Calculated properties

orthorhombic Re₃Ti in Immm, neutral point defect Vac_Ti / r2SCAN / change in net spin moment caused by a single vacancy: 0.00 μ_B
zinc-blende CdS, neutral point defect Vac_Cd / r2SCAN+rVV10 / change in net spin moment caused by a single vacancy: 0.00 μ_B
Pt2SeS in P-4m2, neutral Pt vacancy / r2SCAN / change in net spin moment caused by a single vacancy: 0.00 μ_B
rhombohedral Nb₁₅Ba₂O₃₂ in R-3, neutral point defect Vac_O / r2SCAN / change in net spin moment caused by a single vacancy: 1.23 μ_B
RbZnCl3 in P21, neutral Zn vacancy / r2SCAN / change in net spin moment caused by a single vacancy: 0.00 μ_B
rhombohedral YTlTe₂ in R-3m, neutral point defect Vac_Te / r2SCAN+rVV10 / change in net spin moment caused by a single vacancy: 0.00 μ_B
CdInSbTe in R3m, neutral Cd vacancy / r2SCAN+rVV10 / change in net spin moment caused by a single vacancy: 0.00 μ_B
monoclinic Ru₃Ba₂O₁₀ in C2/m, neutral point defect Vac_O / r2SCAN / change in net spin moment caused by a single vacancy: 0.25 μ_B
tetragonal AlMnPt₂ in I4/mmm, neutral point defect Vac_Mn / r2SCAN / change in net spin moment caused by a single vacancy: 4.69 μ_B
monoclinic Zr₈N₇ in C2/m, neutral point defect Vac_N / r2SCAN / change in net spin moment caused by a single vacancy: 0.00 μ_B
tetragonal TaNiO₄ in I4₁md, neutral point defect Vac_Ni / r2SCAN+U / change in net spin moment caused by a single vacancy: -2 μ_B
monoclinic RuGaO₄ in P2₁/c, neutral point defect Vac_O / r2SCAN / change in net spin moment caused by a single vacancy: 1.24 μ_B